Computed values

formula & symmetry & case & theory & result \\
\hline
ScCrW4 & Cm & - & GGA-PBEsol & E_form 0.13 eV/atom \\
Cs2RuCl6(110) & Fm-3m & t_film = 7.2 Å & GGA-PBEsol & net magnetic moment μ 0.22 μB/atom \\